DFT results

1. amorphous Y₂Si₂O₇ with one added K atom, total cell charge +1, mean over cells of the lowest-energy site: r2SCAN (remark: this method missed its lab check; a learned potential made the glass) distance from K to its nearest neighbor 2.51 angstrom